Simulation summary

Calculations on ZnOHBr (#33) with r2SCAN+rVV10 yield a ρ_calc of 3.95 g/cm³, a formation energy with respect to competing phases of 46 meV per atom and an atomisation energy per atom of 3.26 eV atom⁻¹. Calculations on LiSbS₂ (#15) with vdW-DF-cx yield a ρ_calc of 4.01 g/cm³, a formation energy with respect to competing phases of -21 meV per atom and a N(E_F) of 0.03 per eV per atom. Calculations on Al₂Be₂Y (#139) with r2SCAN meta-GGA yield a ρ_calc of 3.41 g/cm³, a formation energy with respect to competing phases of 35 meV per atom, an atomisation energy per atom of 4.13 eV atom⁻¹ and a N(E_F) of 0.27 per eV per atom. With r2SCAN meta-GGA, we obtain for PaSi₃ (#225) (spin-paired calculation) a ρ_calc of 7.48 g/cm³, an atomisation energy per atom of 5.42 eV atom⁻¹ and a N(E_F) of 0.632 per eV per atom. Calculations on SiICl (#11) with r2SCAN+D4 yield a ρ_calc of 3.17 g/cm³ and a formation energy with respect to competing phases of 64 meV per atom. With r2SCAN meta-GGA, we obtain for Ra₂PbB₂O₆ (#12) a ρ_calc of 7.48 g/cm³, a formation energy with respect to competing phases of 17 meV per atom and an atomisation energy per atom of 5.77 eV atom⁻¹. With r2SCAN meta-GGA, we obtain for LiNiZnGe (F-43m) a ρ_calc of 6.87 g/cm³, a formation energy with respect to competing phases of 37 meV per atom, an atomisation energy per atom of 3.18 eV atom⁻¹ and a N(E_F) of 0.27 per eV per atom. With r2SCAN meta-GGA, we obtain for B2 TaRu (Pm-3m) a ρ_calc of 14.86 g/cm³, an atomisation energy per atom of 7.42 eV atom⁻¹ and a N(E_F) of 0.996 per eV per atom. Experiment gives TaRu (L1_0, P4/mmm) a density of 14.83 g/cm³. With r2SCAN meta-GGA, we obtain for LiCuAl2 (Cmmm) a ρ_calc of 3.39 g/cm³, a formation energy with respect to competing phases of 41 meV per atom, an atomisation energy per atom of 3.37 eV atom⁻¹ and a N(E_F) of 0.24 per eV per atom. With r2SCAN meta-GGA, we obtain for alpha-lithium amide (#82) a ρ_calc of 1.21 g/cm³ and a formation energy with respect to competing phases of -83 meV per atom. Measurements on LiNH2 (I-4) find a density of 1.178 g/cm³ (290.65 K). Calculations on LiNbO3-type magnesium titanate with r2SCAN meta-GGA yield a ρ_calc of 3.92 g/cm³, a formation energy with respect to competing phases of 21 meV per atom and an atomisation energy per atom of 6.20 eV atom⁻¹. In the lab, MgTiO3 (hexagonal, R-3) shows a density of 3.85 g/cm³ (298 K). With rev-vdW-DF2, we obtain for SbOF₃ (#2) a ρ_calc of 4.66 g/cm³.